Simulation summary

Pd-In compound Pd7In5 in C2/m, (001) face | r2SCAN | adsorption energy of OOH by r2SCAN: 3.15 eV